Simulation summary

Q: What does PBEsol ΔSCF on r2SCAN+rVV10 geometries give for a surface Ge atom (bonded to H and 2 Ge, and to Mo of the adsorbate; 0.1 Å above the adsorbate-free surface's top heavy atom) beside reacted MoO2Cl2 (inserted into a surface Ge-Ge bond) on dimerized Ge(100) (2×1) with a monolayer of H, one on each dimer atom (surface coverage 0.78 nm⁻²) (remark: its lab check passed, but had no case like this; a 3p hole stands in for the 3d one; other products may be lower)?
A: The BE(Ge 3d5/2) relative to E<sub>vac</sub> of the surface prior to adsorption (single-line experimental calibration) is 33.64 eV and the XPS chemical shift of Ge 3d5/2 from the substrate component is -0.07 eV.